Calculations on a rearranged form of bare β-Ga2O3(010), after replacing 10.2 O per nm² by S (1.37 nm² cell) with r2SCAN+rVV10 (remark: a rebuilt layer, which a real surface needn't reach; from a provisional projection) yield a mean S-Ga ICOHP (added S bonded to 3 Ga) of -4.76 eV and a mean S-Ga bond order ICOBI (added S bonded to 3 Ga) of 0.70.